Computed values

[LAK on r2SCAN geometries] low-density amorphous InGaZnO₄ (5.24 g/cm³), Zn atom (bonded to 3 O; to 4 O without the defect; 2.66 Å from the defect) at an O vacancy (charge 0; the missing O was bonded to 1 In and 3 Zn; nearest metals Zn at 1.8 Å, In at 1.9 Å, Zn at 2.3 Å and Zn at 2.7 Å) (remark: such values missed their lab check; a learned potential made the glass): quadrupole coupling C_Q of ⁶⁷Zn = 60.7 MHz